Calculated properties

According to DFT-HSE06, interstitial H next to Al replacing Si in sinoite (Si2N2O) (most stable configuration of each charge state) (remark: the supercell may bias an open shell's anisotropy; not checked against measurements) has a lowest principal value of the elastic dipole tensor for q = +1, EF = E_VBM (positive = expansive) of 0.8 eV, a middle of the three eigenvalues of the elastic dipole P, charge state q = +1, Fermi level pinned at the VBM, P > 0 for expansion of 1.9 eV and a largest eigenvalue of the defect force-dipole tensor at charge +1, with the Fermi level at the valence band edge (positive when the defect expands the lattice) of 4.5 eV.
At the r2SCAN with half a core hole level, an O atom (neighbours In at 2.13 Å (which has 6 O), In at 2.27 Å (6 O), In at 2.28 Å (6 O), In at 2.35 Å (6 O)) in amorphous In-Ga-Zn oxide (In:Ga:Zn = 4:1:1) (defect-free, quenched sample 5, 1 eV broadening, energy scale calibrated to ZnO's measured peak) (remark: such values missed their lab check; a learned potential made the glass) shows an E_onset (O K-edge, σ = 0.25 Mb) of 531.16 eV, an O K-edge absorption centroid position in the 528–548 eV window of 537.91 eV, a location of the 1st of 2 maxima in the O K-edge absorption cross-section of 532.9 eV and an energy of the 2nd of 2 maxima in the oxygen K-edge X-ray absorption spectrum of 539.0 eV.
At the r2SCAN+rVV10 level, one CO molecule in amorphous phase of As2Se3 (lowest-energy interstitial site of one cell, centre 2.7 Å from the nearest pristine host atom, shortest contact with the host C···As 2.76 Å, static configuration) (remark: a learned potential made the glass) shows a harmonic vibrational frequency of the guest's highest mode with the glass atoms frozen of 2100 cm⁻¹, a harmonic wavenumber ν̃ of the 2nd highest guest mode in a rigid glass matrix of 190 cm⁻¹, a 3rd highest harmonic frequency from the guest-only partial Hessian of 160 cm⁻¹, a harmonic vibrational frequency of the guest's 4th highest mode with the glass atoms frozen of 140 cm⁻¹, a harmonic vibrational frequency of the guest's 5th highest mode with the glass atoms frozen of 100 cm⁻¹ and a harmonic vibrational frequency of the guest's 6th highest mode with the glass atoms frozen of 90 cm⁻¹.
At the r2SCAN ΔSCF on r2SCAN+rVV10 geometries level, a Cl atom (in Cl3Si; bonded to Si, and to Al of the surface; Cl-Si 2.14 Å, Cl-surface Al 2.42 Å) of the adsorbed product of the step Si2Cl6 → SiCl3* + SiCl3* (SiCl3 = trichlorosilyl) on pristine AlN(10-10) (coverage = 1.08/nm2) (remark: not checked against measurements; the product may have lower forms) shows a ΔBE(Cl 2p3/2) vs. Cl bonded to Si in Si2Cl6(g) of -0.68 eV, an initial-state component of the Cl 2p3/2 binding energy shift with respect to Cl bound to Si in gaseous Si2Cl6 of 0.68 eV and a screening contribution to the Cl 2p3/2 binding energy shift with respect to Cl bound to Si in gaseous Si2Cl6 of -1.36 eV.
At the CCSD(T)//ωB97X-D3(BJ) level, the gas-phase electron-impact dissociative ionization e + CrOCl4 → CrOCl3⁺ + Cl + 2e (remark: not checked against measurements; some of this molecule's thresholds have a large triples correction) shows a thermochemical reaction threshold ΔE(0 K) of 10.18 eV.
According to ωB97M-V//ωB97X-D3(BJ), the reactant adduct in the vapor-phase ligand-exchange step NiCl2 + SiH2Cl2 → NiHCl + SiHCl3 (in the S = 1 spin state) (remark: not checked against measurements) has an enthalpy relative to the separated reactants at 298 K of -41.3 kJ mol⁻¹.
At the r2SCAN+rVV10 level, WS2 (P6_3/mmc) (2H, relaxed (pure) shear in the (0001)[2-1-10] system) shows a lowest Christoffel eigenvalue ρv² over all propagation directions at 6.1% shear strain of 2.6 GPa.
At the DFT-r2SCAN level, interstitial H next to Ca replacing Ga in monoclinic Ga2O3 (net charge 0, at the Ga lattice position having 6 O atoms 1.94 to 2.07 Å away) shows a Bader effective charge of an individual O atom at a distance of 3.8 Å from the defect center of -1.32 e.
According to DFT-HSE06, Ga on Ti's site next to Ga on Ti's site in rutile TiO2 (P42/mnm) (charge -1, spin 1/2, about C2 symmetry, nucleus: Ti with 6 O at 1.92 to 2.01 Å, 4.53 Å from the atom with the most spin, mean of 2 alike) (remark: this charge is never the stable one) has a ⁴⁷Ti Fermi contact term a_iso of -0.31 MHz, a ⁴⁷Ti anisotropic hyperfine coupling b (A∥ = a + 2b) of -0.11 MHz, a CQ(⁴⁷Ti) of -20.6 MHz, a ηQ of 0.50 and an atomic spin population (Voronoi partitioning) of 0.000 electrons.
At the detailed balance with unit sticking on optB88-vdW//rev-vdW-DF2 level, adsorbed Al(Me-amd)Cl2 on IrAl(110) with Al/Ir termination (Me-amd: N,N'-dimethylacetamidinate) (remark: the same calculation in rev-vdW-DF2 missed its lab check on binding energies) shows a log10 of the desorption rate constant in s⁻¹ at 200 °C of -1.3 and a log10 of the desorption rate constant in s⁻¹ at 300 °C of 2.5.
According to RPBE on r2SCAN+rVV10 geometries, a shorted metal-ferroelectric-metal structure of Pca2_1 HfO2(001) with Ti-terminated TiN(111) as top and bottom electrodes (8 cation planes thick, rock-salt TiN strained to fit the film, abrupt single-domain model, polarization counted from cubic fluorite, with 1/2 F added for each outermost cation at its top interface, polarized toward the top interface) (remark: not checked against measurements) has an out-of-plane electric field in the film (negative when opposite to the polarization) of -1.4 MV/cm.
According to HSE06 ΔSCF on r2SCAN geometries, a Zn atom (neighbours O at 1.93, 1.98, 2.02 and 2.11 Å; nearest metal Ga at 2.75 Å; 2.3 Å from the defect) at interstitial H (charge +1; as a hydroxyl; nearest metals Zn at 2.3 Å, Zn at 2.6 Å, In at 2.7 Å, Ga at 2.7 Å and Zn at 2.7 Å) in amorphous InGaZnO4 generated with a cooling rate of 270 K/ps (remark: not checked against measurements; a learned potential made the glass; without the cell's charged background, about 0.2 eV higher per unit of positive charge) has a Zn 2p chemical shift in binding energy, referenced to the average of all Zn sites in the defect-free film of 0.46 eV.
At the LAK on r2SCAN geometries level, an O atom (bonded to 2 Ga and 1 Zn; 2.99 Å from the defect) at an O vacancy (charge 0; the missing O was bonded to 2 Ga and 2 Zn; nearest metals Ga at 1.6 Å, Ga at 1.8 Å, Zn at 2.5 Å, Zn at 2.6 Å and Zn at 2.8 Å) in amorphous Ga-Zn mixed oxide with a molar Ga-to-Zn ratio of 2:1 (remark: such values missed their lab check; a learned potential made the glass) shows an oxygen-17 quadrupolar coupling C_Q of 5.38 MHz.
According to rev-vdW-DF2//r2SCAN+rVV10, the etch step (*N)SiF3 + HCl(g) → *NH + SiClF3(g) (HCl breaking the last Si-N back bond; once the site has reacted with 2 HF) on (0001) surface of β-Si3N4 terminated by F (6.0 nm⁻²) and NH (6.0 nm⁻²) (cell area 1.50 nm²) (remark: not checked against measurements) has an energy of adsorption before reaction (negative = favourable) of -0.26 eV, a net energy change from isolated reactants to isolated products of -0.30 eV, an E(adsorbed products) − E(separated reactants) of -0.57 eV and a desorption energy of the gas-phase product of 0.27 eV.
At the HSE06 on r2SCAN geometries level, an O atom (bonded to 2 In and 2 Zn; 2.91 Å from the defect) at interstitial H (charge +1; as a hydroxyl; nearest metals Zn at 2.2 Å, Zn at 2.4 Å, Zn at 2.6 Å, Zn at 2.7 Å and In at 2.8 Å) in amorphous In-Zn mixed oxide with a molar In-to-Zn ratio of 1:5 (remark: such values missed their lab check; a learned potential made the glass; the sign means little, as η is near 1) shows an oxygen-17 quadrupolar coupling C_Q of -1.71 MHz.
According to optB88-vdW//rev-vdW-DF2, SiH3CH3_ad → CH3_ad + SiH3_ad on Cl-precovered NbSi2(10-12) (Si-term., 9.1 Cl_ad/nm²) (supercell area of 1.53 nm²) (remark: the same calculation in rev-vdW-DF2 missed its lab check on clean surfaces' barriers; the layer has a lower arrangement that the search missed; the surface itself rearranges; the layer rearranges into a lower form than its reference; the search may have missed a lower arrangement of the layer; may include a further rebuilding of the surface; the clean surface was searched harder than the layer; only an estimate, as no saddle converged; it binds differently on the clean surface) has a transition-state energy relative to that on the clean surface, both referenced to the gas phase of 0.62 eV.
According to DFT-r2SCAN, interstitial H in amorphous In-Sn oxide (In:Sn = 9:1) (mean over sites) (remark: a learned potential made the glass; probably too shallow; leaves out levels buried in the valence band, so may be too shallow) has a Kohn-Sham eigenvalue of the occupied H state minus E_CBM (q = -1) of -0.67 eV.
According to r2SCAN-D4/SMD//B3LYP-D4 with 12 explicit outer waters, the aqueous equilibrium [Ge(C2H4NO2)(OH)4]⁻ + C2H5NO2 ⇌ [Ge(C2H4NO2)2(OH)3]⁻ + H2O (ligand, in any protonation state: glycinate) (remark: not checked against measurements, and ωB97M-V/SMD's mean absolute error on binding constants is 2.5 log units) has a decimal logarithm of the equilibrium constant K at 25 °C of -5.2.
At the r2SCAN+rVV10 level, layered hexagonal (held flat) AlN with Mg on 8.33% of the cation sites and Si on 8.33% of the cation sites (clamped to the wurtzite phase's (0001) plane at -3% biaxial strain, one quasi-random Al40Mg4Si4N48 cell) shows a V/N_cation of 18.48 Å^3, a c/a of 1.555 and a mean in-plane stress (tensile positive) of -52.8 GPa.
At the r2SCAN+rVV10 level, H-passivated 4H-SiC(0001), one H per surface Si, after H→Br exchange of 12.2 atoms per nm² (0.98 nm² supercell) (remark: a rebuilt layer, which a real surface needn't reach; from a provisional projection; on the hexagonally stacked one of this polytype's two terraces) shows a baseline mean ICOHP per surviving Si–C back bond, prior to modification, surface Si that goes on to bond 1 added Br of -7.02 eV and a bond-averaged ICOHP for intact back bonds from surface Si with 1 added Br to neighboring C, after modification of -7.00 eV.
According to r2SCAN+rVV10, the band of the antisymmetric deformation of CH3 bonded to Si (6 modes per cell) at the reacting site before the step O-SiMe3* + MoO2Cl2 → O-MoO2Cl* + SiMe3Cl (earlier: SiMe3(NMe2) binds at O-H and loses NMe2 as HNMe2) on low-cristobalite SiO2(101) (single-silanol coverage: 4.9 nm⁻²) (1.6 nm² surface cell) (remark: such values missed their lab check in r2SCAN+rVV10) has an intensity-weighted band centre (harmonic) of 1455 cm⁻¹ and a harmonic frequency ω of the deuterated analog (D for H) of 1049 cm⁻¹.
According to r2SCAN-D4//ωB97X-D3(BJ), the ligand redistribution Pt(CH3)2F4(g) + Al(CH3)3(g) → Pt(CH3)3F3(g) + Al(CH3)2F(g) (remark: not checked against measurements; a species has a lower, rearranged form) has an enthalpy change from reactants to products at 298 K of -207.0 kJ mol⁻¹.
According to HSE06-D3(BJ)//r2SCAN+rVV10, a neutral Al atom on In's site in clean InAs(001)-β2(2×4) (2.96 nm² cell) (remark: r2SCAN+rVV10 missed its lab check) has a segregation energy from the sixth atomic layer to the second atomic layer (a fourfold site), negative if favourable of 0.21 eV, a ΔE_seg from atomic layer 6 to a threefold site of atomic layer 2 (top layer = 1), negative if favourable of 0.42 eV and an E_seg(6→4), negative = favourable of -0.03 eV.
At the DFT-HSE06 level, Mn replacing Ga next to B replacing Ga in hexagonal GaN (charge +1, spin 3/2, about C1 symmetry, nucleus: Ga with 4 N at 1.93 to 2.01 Å, 3.17 Å from the atom with the most spin) (remark: the isotropic part lacks core polarization) shows an A_iso(⁶⁹Ga) of 19.9 MHz and a Ga-69 dipolar hyperfine constant A_dip (A∥ = A_iso + 2A_dip) of 1.09 MHz.